First-principles data

Y2Cu2Al3 (C2/m, No. 12) | r2SCAN | real dielectric function ε1(633 nm): -3.5 | imaginary part of the relative permittivity at 633 nm: 21
ZnSbF6 (R-3) | r2SCAN | real dielectric function ε1(633 nm): 1.6 | imaginary part of the relative permittivity at 633 nm: 0.06
ZrSnSe2 (R-3m, No. 166) | r2SCAN+rVV10 | real dielectric function ε1(633 nm): 0.79 | imaginary part of the relative permittivity at 633 nm: 13
Ba2InBi4 (I4/mmm, No. 139) | r2SCAN+rVV10 | real dielectric function ε1(633 nm): -9.7 | imaginary part of the relative permittivity at 633 nm: 12
wurtzite HgSe | r2SCAN+rVV10 | real dielectric function ε1(633 nm): 9.7 | imaginary part of the relative permittivity at 633 nm: 4.1
PrVGe3 (P63/mmc) | r2SCAN | real dielectric function ε1(633 nm): 19 | imaginary part of the relative permittivity at 633 nm: 31
Sr2Ir4GaSi3 (P-4m2, No. 115) | r2SCAN | real dielectric function ε1(633 nm): -2.5 | imaginary part of the relative permittivity at 633 nm: 17
Ta8Au (I4/mmm) | r2SCAN | real dielectric function ε1(633 nm): -6.2 | imaginary part of the relative permittivity at 633 nm: 22